Simulation summary

monoclinic ordered Hf<sub>0.75</sub>Ti<sub>0.25</sub>C (space group C2/m), magnesium substituting for titanium, 1 of 6 replaced | GGA-PBEsol | substitution energy 4.60 eV
CdInPSe, (11-20)-oriented slab, thickness ≈ 8 Å, indices referred to the ordered cell, Sb substituted for the outermost P | HISS | electron affinity 3.50 eV
HfV2P (space group Cmcm), (100) surface, 6.7 Å film | HISS | work function 3.42 eV
rhombohedral Ba<sub>3</sub>W<sub>2</sub>O<sub>9</sub> (space group R-3c), sodium substituting for barium, 1 of 6 replaced | WC | net spin moment of the cell 1 μB | largest spin moment on one atom 0.575 μB
Hf3Zr2S4Se6, sheet | r2SCAN+rVV10 | electron affinity 5.12 eV
orthorhombic Ga<sub>4</sub>PAsSb<sub>2</sub> (space group Amm2), neutral phosphorus self-interstitial, 32 atoms/cell | GGA-PBEsol (remark: doubtful: the moment doesn't fit the electron count, so bands are partly filled on this k-mesh) | calculated gap between filled and empty levels 0.000 eV
trigonal TiVPt<sub>3</sub>Si<sub>5</sub> (space group P3m1) | vdW-DF-C09 | density of states within about 0.4 eV of the Fermi level 0.616 states/eV per atom
LaPtI, tellurium substituting for iodine in a sheet, 1 of 8 replaced | HISS (remark: doubtful) | electron affinity 4.79 eV
tetragonal Y<sub>4</sub>InSe<sub>2</sub>S (space group I4/mmm) | PET-MAD-S 1.6 (machine-learned potential) | energy of formation -1.71 eV per atom
trigonal Pd<sub>2</sub>NiTe<sub>6</sub> (space group P-31m), (10-10) surface plane, thickness t = 6.0 Å | SOGGA | work function 4.80 eV
CsRbNa2SeS (space group Imm2) | HSE06 | density 3.349 g/cm³ | mean distance to the nearest neighbour 3.100 Å | lattice constant a 6.860 Å | lattice constant b 6.876 Å | lattice constant c 15.78 Å | mean distance from S to its 4 nearest neighbours 2.843 Å
orthorhombic Ni<sub>2</sub>InSn (space group Pmm2), neutral indium-site vacancy (next to 2 In, 6 Ni and 1 Sn), 24 atoms/cell | r²SCAN | density of states within about 0.4 eV of the Fermi level 0.525 states/eV per atom
orthorhombic ZrCoSi (space group Pnma) | LDA | density of states within about 0.4 eV of the Fermi level 0.720 states/eV per atom
triclinic Ca<sub>2</sub>Mn<sub>2</sub>O<sub>2</sub>SSe (space group P1), aluminum substituting for manganese (9-fold site), 1 of 8 replaced | GGA-PBEsol (remark: doubtful: it relaxed to a cell whose proportions differ from the given one's by over 8%) | net spin moment of the cell 4.18 μB | largest spin moment on one atom 3.604 μB
monoclinic Hf<sub>5</sub>S<sub>5</sub>Se<sub>3</sub>Te<sub>2</sub> (space group Cm), free-standing 2D crystal, thickness 1 layer | r2SCAN+D3(BJ) | cleavage energy 0.31 J/m²
trigonal Nb<sub>6</sub>CN<sub>2</sub> (space group P-31m), (10-10) surface plane, thickness t = 13.8 Å | HSE06 | work function 3.53 eV
monoclinic ordered Si<sub>3.5</sub>Ge<sub>2.5</sub>C (space group C2), tin substituting for silicon (site 4 of 4), 1 of 21 replaced | MACE-MPA-0 (machine-learned potential) | substitution energy 0.27 eV
tetragonal ordered Ba<sub>0.5</sub>Sr<sub>1.5</sub>Zn (space group P4mm), lanthanum substituting for strontium (13-fold site), 1 of 12 replaced | HSE06 | density of states within about 0.4 eV of the Fermi level 0.773 states/eV per atom
rhombohedral Ge<sub>3</sub>Te<sub>4</sub> (space group R-3m), lead substituting for germanium (site 1 of 2), 1 of 12 replaced | HSE06 | density of states within about 0.4 eV of the Fermi level 0.458 states/eV per atom
monoclinic Pd<sub>4</sub>Ni<sub>4</sub>Ge<sub>5</sub>Si<sub>3</sub> (space group Pm), copper substituting for nickel (next to 5 Ge, 3 Ni, 1 Pd and 1 Si), 1 of 8 replaced | SevenNet-l3i5 (machine-learned potential) | substitution energy 0.94 eV
Hf<sub>2</sub>PtAu, (001)-oriented slab, thickness ≈ 13 Å, indices referred to the ordered cell, Zr substituted for the outermost Hf | HSE06 | work function 2.88 eV
In4GaP4As (space group Imm2), (010) surface, 8.2 Å film | GGA-PBEsol | surface energy 0.66 J/m²
orthorhombic Zr<sub>5</sub>In (space group Cmmm), (010) surface plane, thickness t = 13.6 Å | HISS | work function 3.73 eV
tetragonal NbRu<sub>2</sub>Ni (space group P4/mmm), zirconium substituting for niobium, 1 of 8 replaced | GGA-PBEsol | density of states within about 0.4 eV of the Fermi level 0.856 states/eV per atom
Hf3Pt2Se10 (space group C2/m), sheet, 2 layers | r2SCAN+D3(BJ) | electron affinity 4.80 eV
hexagonal β-CuCNS, boron substituting for copper, 1 of 8 replaced | r²SCAN | lattice constant a 3.766 Å | lattice constant c 10.83 Å | mean distance from the doped site to its nearest neighbour 1.364 Å | change in volume per atom -1.966 %
tetragonal HfRuPdGa (space group I-4m2), titanium substituting for hafnium, 1 of 8 replaced | GGA-PBEsol | density of states within about 0.4 eV of the Fermi level 0.320 states/eV per atom
cubic Sc<sub>4</sub>Rh<sub>7</sub>Ge<sub>6</sub> (space group Im-3m), gallium substituting for germanium, 1 of 12 replaced | HSE12s | density of states within about 0.4 eV of the Fermi level 0.346 states/eV per atom
triclinic K<sub>2</sub>N<sub>2</sub>O<sub>5</sub> (space group P1), selenium substituting for oxygen (site 2 of 5), 1 of 20 replaced | HSE06 | calculated widest gap near the Fermi level 3.082 eV | calculated gap between filled and empty levels 3.082 eV
tetragonal KTaN<sub>2</sub> (space group I-42d), neutral tantalum-site vacancy, 32 atoms per supercell, pure elements as reference | MACE-MPA-0 (machine-learned potential) | defect formation energy 13.09 eV
monoclinic SnGe<sub>3</sub>Se<sub>3</sub>Te (space group Cm), (010) surface plane, thickness t = 8.1 Å | r²SCAN | ionization potential 5.01 eV
In5As2Sb3 (space group C2/m) | HSE06 | density of states within about 0.4 eV of the Fermi level 0.458 states/eV per atom